DFT results

- Hf4SiP (space group P4/mcc), Zr dopant on a Hf site, substituted fraction x = 1/16: DFT-HSE06 substitution energy -0.14 eV
- La4SbP2Se (space group P2/m), As dopant on a P site (site 1 of 2), substituted fraction x = 1/8: r2SCAN+D4 N(E) within ~0.4 eV of EF 0.302 states/eV per atom
- Ti3Ni3GeSi2, (10-10)-oriented film, roughly 10 angstroms thick, using the ordered phase's crystallographic axes, outermost silicon atoms replaced by vanadium: DFT-r2SCAN work function Φ 3.53 eV
- Zr5Si3 (space group Fmmm), Ga dopant on a Si site (9-fold site), substituted fraction x = 1/12: PET-OMat-S (machine-learned potential) substitution energy 1.06 eV
- LaNiSiN(100) slab (space group P4/nmm), 5.7 Å thick film: optB86b-vdW work function Φ 3.24 eV
- La2Pd6B (space group R-3m): HSEsol calculated band gap Eg 0.00 eV
- PtAg (space group Pmmn), Au dopant on an Ag site, substituted fraction x = 1/16: HSE12s N(E) within ~0.4 eV of EF 0.327 states/eV per atom
- Sn2S3Te (space group P1), neutral S vacancy (site 2 of 6), 24-atom cell, from the pure elements: MACE-MPA-0 (machine-learned potential) (remark: doubtful: it includes the strain energy of another functional's geometry) energy of formation 1.29 eV
- Mo2S3Se (space group Pmc21), 2D form, N = 4 layers: HSE06+D3 (remark: doubtful) VBM depth below vacuum 6.18 eV
- Ag2Cu3 (space group P4/nmm), Zn dopant on an Ag site (13-fold site), substituted fraction x = 1/16: DFT-r2SCAN lattice constant a 2.895 Å, c-axis length 16.36 Å, average distance from the impurity site to the 13 nearest atoms 2.807 Å, change in average atomic volume -0.659 %
- Mo4AlSi3Ge4 (space group Imm2): DFT-PBEsol N(E) within ~0.4 eV of EF 0.299 states/eV per atom, E_mix (ref. MoAlGe and MoSiGe, both I4mm) -18.17 meV/atom
- NaBa2Ta3O9 (space group P-3m1), neutral B interstitial, 30-atom cell: DFT-HSE06 N(E) within ~0.4 eV of EF 0.152 states/eV per atom
- MgZnO2(001) slab (space group I41/amd), 6.4 Å thick film: DFT-PBEsol electron affinity 3.24 eV
- Sc4PtAu3 (space group Pmmm), neutral Au-on-Sc antisite (next to 6 Au, 2 Pt and 6 Sc), 32-atom cell, from the pure elements: DFT-r2SCAN energy of formation 0.22 eV
- NiO2 (space group P63mc), sheet, 4 layers: DFT (LDA) calculated band gap Eg 0.95 eV
- B2 IrAl (space group Pm-3m), Co substituting for Al, 1 in 16: PET-OMat-S (machine-learned potential) substitution energy 2.07 eV
- ScBiO3 (space group R-3), neutral Bi vacancy, 30-atom cell, μi = μi(pure element): DFT-PBEsol energy of formation 4.13 eV
- stannite Cu2HgSnS4, Zn dopant on a Hg site, substituted fraction x = 1/4: DFT-r2SCAN substitution energy -1.41 eV
- UPtAl (space group P-62m): MACE-MPA-0 (machine-learned potential) heat of formation -0.68 eV atom⁻¹
- Zn3GeTe2F6 (space group C2), neutral F self-interstitial, simulation box of 36 atoms: DFT-HSE06 largest displacement magnitude among host-lattice atoms 0.520 Å
- LaVOSe2 (space group C2/m), Sn dopant on a vanadium site (12-fold site), substituted fraction x = 1/6: DFT-HSE06 N(E) within ~0.4 eV of EF 0.022 states/eV per atom, spin polarization ratio near the Fermi energy 38.80 %, total spin moment ms of the cell 11 Bohr magnetons, largest single-site spin moment (m_max) 2.267 Bohr magnetons
- AuCu (space group R-3m): DFT-r2SCAN calculated band gap Eg 0.00 eV
- Mg3N2 (space group Ia-3), Ni substituting for Mg, 1 in 24: DFT-HSE06 calculated widest DOS gap near the Fermi level EF 2.385 eV, calculated E_gap (HOMO-LUMO) 2.385 eV, total spin moment ms of the cell 2 Bohr magnetons, largest single-site spin moment (m_max) 1.604 Bohr magnetons; vs experimental value: undoped Mg3N2 (anti-bixbyite, Ia-3): band gap 2.8 eV
- Ga4Se3S (space group Pmn21), neutral H interstitial, 32-atom cell, from the pure elements: HSE06+D3(BJ) (remark: doubtful: it includes the strain energy of another functional's geometry) energy of formation 1.79 eV
- SrPt2In2 (space group P21/m), La dopant on a Sr site, with 12.5% lanthanum: r2SCAN+D3(BJ)-ATM N(E) within ~0.4 eV of EF 0.463 states/eV per atom
- Hf2Zr2Nb3N7 (space group C2/m), (100) surface, 9.9 Å film: TM (remark: doubtful: it includes the strain energy of another functional's geometry) specific surface energy 2.35 J/m2
- hexagonal perovskite Ba3LaRu2O9, neutral Ru vacancy, simulation box of 30 atoms: HSE03 calculated widest DOS gap near the Fermi level EF 0.565 eV, calculated E_gap (HOMO-LUMO) 0.565 eV, total spin moment ms of the cell 4 Bohr magnetons, largest single-site spin moment (m_max) 1.300 Bohr magnetons
- RhTeCl, neutral Rh vacancy in a sheet, 36-atom cell: DFT-HSE06 calculated widest DOS gap near the Fermi level EF 1.037 eV, calculated E_gap (HOMO-LUMO) 1.037 eV, total spin moment ms of the cell 1 Bohr magnetons, largest single-site spin moment (m_max) 0.212 Bohr magnetons
- ZrTiZnGa(100) slab (space group I-4m2), 8.3 Å thick film: r2SCAN+D3(BJ)-ATM work function Φ 3.97 eV
- Ir7Co (space group Fm-3m), Cu dopant on a Co site, substituted fraction x = 1/4: DFT-PBEsol N(E) within ~0.4 eV of EF 1.067 states/eV per atom, spin polarization ratio near the Fermi energy 8.83 %, largest single-site spin moment (m_max) 1.724 Bohr magnetons
- La3Pd (space group Cmcm), neutral Pd on the La site (15-fold site), simulation box of 24 atoms: vdW-DF2 N(E) within ~0.4 eV of EF 1.394 states/eV per atom
- WTi3O8 (space group P2/m), neutral Ti vacancy (site 2 of 2), simulation box of 24 atoms: DFT-r2SCAN average outward displacement of the defect's nearest neighbors 0.267 Å, largest displacement magnitude among host-lattice atoms 0.796 Å